Computed values

C₈H₁₂I₂ [#15] / r²SCAN+rVV10 / distance between the nearest carbon and hydrogen atoms: 1.09 Å / shortest C–C distance: 1.34 Å / distance between the nearest carbon and iodine atoms: 2.15 Å
La₄ScAg₃ [#47] / r²SCAN / distance between the nearest lanthanum and silver atoms: 3.22 Å / distance between the nearest lanthanum and scandium atoms: 3.32 Å
Ca5Pd4Au [P4/mmm] / r²SCAN / distance between the nearest calcium and palladium atoms: 3.03 Å / distance between the nearest calcium and gold atoms: 3.12 Å
CuNiMnO4 [Imma] / r²SCAN+U / distance between the nearest copper and oxygen atoms: 1.90 Å / distance between the nearest manganese and oxygen atoms: 1.91 Å / distance between the nearest nickel and oxygen atoms: 2.00 Å
Sc2Br3 [C2/m] / r²SCAN+rVV10 / distance between the nearest scandium and bromine atoms: 2.64 Å
Sc₄Cu₂AgZn [#166] / r²SCAN / distance between the nearest scandium and copper atoms: 2.80 Å / distance between the nearest scandium and zinc atoms: 2.83 Å / distance between the nearest scandium and silver atoms: 2.88 Å
CaZrCu₂ [#123] / r²SCAN / distance between the nearest zirconium and copper atoms: 2.75 Å / distance between the nearest calcium and copper atoms: 3.15 Å
La₄CoInBi [#63] / r²SCAN / distance between the nearest lanthanum and cobalt atoms: 2.52 Å / distance between the nearest lanthanum and indium atoms: 3.29 Å / distance between the nearest lanthanum and bismuth atoms: 3.33 Å
KAg₄F₇ [#8] / r²SCAN / distance between the nearest silver and fluorine atoms: 2.09 Å / distance between the nearest potassium and fluorine atoms: 2.64 Å
TlBaPb₂Cl₈ [#47] / r²SCAN+rVV10 / distance between the nearest thallium and chlorine atoms: 2.95 Å / distance between the nearest lead and chlorine atoms: 2.97 Å / distance between the nearest barium and chlorine atoms: 3.11 Å
Ni₄Sb [#74] / r²SCAN / shortest Ni–Ni distance: 2.35 Å / distance between the nearest nickel and antimony atoms: 2.56 Å
C₁₀H₂₄CoN₂O₁₆S₂ [#2] / r²SCAN+U+rVV10 / distance between the nearest cobalt and oxygen atoms: 2.04 Å